N on O's site next to Ta on Hf's site in monoclinic HfO2 (space group P21/c) (on the O site with 4 Hf neighbours at a mean 2.20 Å, net spin 0 μB at charge 0 and 1 μB at charge -1) was studied in DFT (r2SCAN) (remark: this method missed its lab check), where its acceptor ionization energy (0/-) equals 4.30 eV and its (0/-) acceptor level below the conduction band equals 0.28 eV.
The (K_i–C_O) defect complex in alpha-quartz SiO2 (space group #154) (total spin moment of 1 μB in the 0 charge state and 0 μB in the -1 charge state) was studied in hybrid DFT (HSE06), where its acceptor ionization energy (0/-) equals 4.19 eV and its (0/-) acceptor level below the conduction band equals 3.63 eV.
Ir_Ce in ceria (CeO2) was studied in hybrid DFT (HSE06) (remark: spin-orbit coupling matters here, and is left out; less sure for a partly filled d or f shell; r2SCAN misplaces the host's 4f levels; the host's gap may be too narrow), where its (4+/2+) transition level above the valence band equals 1.31 eV, its (4+/2+) transition level below the conduction band equals 2.32 eV, its acceptor ionization energy (0/-) equals 2.38 eV and its (0/-) acceptor level below the conduction band equals 1.25 eV.
Within HSE06 + a hydrogenic model with r2SCAN's band mass, Cd_Sb in tellurantimony (Sb2Te3) (remark: an unsure finite-size correction; spin-orbit coupling matters here, and is left out; this method missed its lab check) is found to have an acceptor ionization energy (0/-) of 0.00 eV and a (0/-) acceptor level below the conduction band of 0.47 eV.